Calculated properties

Task: estimate the RPBE on rescaled r2SCAN geometries result for F diffusing interstitially in NTi (space group Fm-3m) (remark: not checked against measurements).
Answer: migration barrier for 3D diffusion without ZPE correction 0.96 eV and ZPE-corrected 3D migration barrier (ZPE from r2SCAN) 0.93 eV

Q: What does optB88-vdW//rev-vdW-DF2 give for the reaction SiH2F* → SiH2* + F* on Mo(321) (remark: the same calculation in rev-vdW-DF2 missed its lab check)?
A: The ETS − EIS, with the adsorbed reactant as initial state is 0.63 eV.

Task: estimate the LAK on r2SCAN geometries result for an O atom (bonded to 1 In and 2 Ga at 1.87 to 2.22 Å) in amorphous In-Ga-Zn oxide (In:Ga:Zn = 2:2:1) (defect-free, quenched sample 8) (remark: such values missed their lab check; a learned potential made the glass).
Answer: oxygen-17 quadrupolar coupling C_Q 6.19 MHz

Task: estimate the r2SCAN with HSE06 band edges + a polaron self-interaction correction result for a K-on-Ga substitution (K_Ga) in hexagonal GaN.
Answer: zero-phonon transition energy for electron capture by the q = -1 defect 1.43 eV, E_rel (e⁻ capture at q = -1) 0.62 eV, mean phonon energy ħω for electron capture at q = -1 57 meV, Huang–Rhys factor S (lower bound, electron capture, q = -1) 11.0, classical barrier height Eb for radiationless electron capture at defect charge -1 0.26 eV and PL band width W(300 K) for electron capture by the -1 state 0.50 eV